Computed values

ωB97M-V//ωB97X-D3(BJ) gives the gas-phase dissociation NbH3⁺ → NbH2⁺ (rearranged) + H (remark: not checked against measurements) a dissociation energy (T = 0 K) of 1.79 eV.

ωB97M-V//ωB97X-D3(BJ) predicts that the gas-phase dissociation AsMe2(NHMe)⁺ → AsMe2⁺ + NHMe (remark: not checked against measurements) has a dissociation energy (T = 0 K) of 2.85 eV.

ωB97M-V//ωB97X-D3(BJ) predicts that the gas-phase dissociation Ta(NtBu)F⁺ → TaF + NtBu⁺ (rearranged) (remark: not checked against measurements) has a dissociation energy (T = 0 K) of 4.56 eV.

ωB97M-V//ωB97X-D3(BJ) gives the unimolecular dissociation pathway Hf(SiCl3)Cl3⁻ → SiCl3⁻ + HfCl3 in vacuum (remark: not checked against measurements) a dissociation energy (T = 0 K) of 1.79 eV.

ωB97M-V//ωB97X-D3(BJ) gives the gas-phase dissociation Ru(CO)3(thf)⁺ → Ru(CO)3⁺ + THF (thf: tetrahydrofuran) (remark: not checked against measurements; far from the other functionals) a dissociation energy (T = 0 K) of 2.06 eV.

ωB97M-V//ωB97X-D3(BJ) gives the gas-phase dissociation Zr(tBu)Cl3⁻ → Zr(tBu)Cl2 + Cl⁻ (remark: not checked against measurements) a dissociation energy (T = 0 K) of 2.70 eV.

ωB97M-V//ωB97X-D3(BJ) predicts that the gas-phase dissociation Ta(O)H(OiPr)2⁺ (rearranged) → TaO(OiPr)2 + H⁺ (remark: not checked against measurements) has a dissociation energy (T = 0 K) of 9.74 eV.

ωB97M-V//ωB97X-D3(BJ) predicts that the gas-phase dissociation Ir(PF3)4⁺ → Ir(PF3)3⁺ + PF3 (remark: not checked against measurements) has a dissociation energy (T = 0 K) of 2.20 eV.

ωB97M-V//ωB97X-D3(BJ) gives the dissociation of SnHCl2⁻ into SnCl2⁻ and H in the gas phase (remark: not checked against measurements) a dissociation energy (T = 0 K) of 2.70 eV.

ωB97M-V//ωB97X-D3(BJ) predicts that the dissociation of TaCl2Br3⁻ into TaCl2Br2⁻ and Br in the gas phase (remark: not checked against measurements; far from the other functionals) has a dissociation energy (T = 0 K) of 3.49 eV.

ωB97M-V//ωB97X-D3(BJ) predicts that the gas-phase fragmentation [HfCl2(NH3)]⁺ → [HfCl2]⁺ + NH3 (remark: not checked against measurements) has a dissociation energy (T = 0 K) of 2.58 eV.

ωB97M-V//ωB97X-D3(BJ) predicts that the gas-phase dissociation SnCl(NMe2)2⁺ → SnCl(NMe2)⁺ + NMe2 (remark: not checked against measurements; a ground state's spin is unsure; a structure keeps a stray imaginary mode) has a dissociation energy (T = 0 K) of 1.54 eV.

ωB97M-V//ωB97X-D3(BJ) gives the gas-phase dissociation CuO2⁺ (rearranged) → CuO + O⁺ (remark: not checked against measurements; unsure, as CCSD(T) disagrees; the double hybrid and the other functionals disagree) a dissociation energy (T = 0 K) of 6.07 eV.

ωB97M-V//ωB97X-D3(BJ) predicts that the gas-phase dissociation GaCpMe2⁻ (rearranged) → GaMe2⁻ + Cp (remark: not checked against measurements) has a dissociation energy (T = 0 K) of 2.05 eV.

ωB97M-V//ωB97X-D3(BJ) gives the gas-phase dissociation Ta(iPr)Cl4⁺ → Ta(iPr)Cl3⁺ (rearranged) + Cl (remark: not checked against measurements) a dissociation energy (T = 0 K) of 1.96 eV.

ωB97M-V//ωB97X-D3(BJ) gives the gas-phase dissociation HfCl2(NEt2)⁺ (rearranged) → HfCl(NEt2) + Cl⁺ (remark: not checked against measurements; the spin-orbit correction may lower a closed shell slightly too much) a dissociation energy (T = 0 K) of 11.84 eV.